crystal  system  functional  remark  harmonic wavenumber [cm-1]
(101) surface of α-cristobalite SiO2 with 4.9 Q³ silanols/nm²  band of the skeletal bend at B bonded to two Cl and O (one mode per cell) at the reacting site after the step O-H* + BCl3 → O-BCl2* + HCl, 1.6 nm² per periodic cell  GGA-PBEsol  such values missed their lab check in r2SCAN+rVV10; the product may have lower forms; less sure, as it couples to atoms that were held  482